Formula; Space group; Theory; Result
FeCoPt2; I4/mmm; r²SCAN; "ρλ product along the least favorable axis 10.7 ×10⁻¹⁶ Ω m²; transport spin polarisation 56 %"
FeB-type manganese monoboride; Pnma, No. 62; r²SCAN; "ρλ product along the least favorable axis 26.1 ×10⁻¹⁶ Ω m²; transport spin polarisation -25 %"
Y6GeAs2Te3; C2/m; r2SCAN+rVV10; ρλ product along the least favorable axis 33.8 ×10⁻¹⁶ Ω m²
Rh8InSb2; Immm, No. 71; r²SCAN; ρλ product along the least favorable axis 24.1 ×10⁻¹⁶ Ω m²
Na2Pt3In; R-3m, No. 166; r²SCAN; ρλ product along the least favorable axis 16.3 ×10⁻¹⁶ Ω m²
C14 ReBe2; -; r²SCAN; ρλ product along the least favorable axis 11.2 ×10⁻¹⁶ Ω m²
YScPt2Ga2; P-3m1, No. 164; r²SCAN; ρλ product along the least favorable axis 15.2 ×10⁻¹⁶ Ω m²
SrY2Al9; R-3m, No. 166; r²SCAN; ρλ product along the least favorable axis 25.5 ×10⁻¹⁶ Ω m²
PtAg4Zn5; P4/mmm, No. 123; r²SCAN; ρλ product along the least favorable axis 10.2 ×10⁻¹⁶ Ω m²
Mn2Pd5Pt2; P-1, No. 2; r²SCAN; ρλ product along the least favorable axis 17.7 ×10⁻¹⁶ Ω m²
K3MnRe2O9; P-3m1, No. 164; r2SCAN+U; "ρλ product along the least favorable axis 66.5 ×10⁻¹⁶ Ω m²; transport spin polarisation -100 %"
FePd3Al4; P4/mmm, No. 123; r²SCAN; ρλ product along the least favorable axis 30.4 ×10⁻¹⁶ Ω m²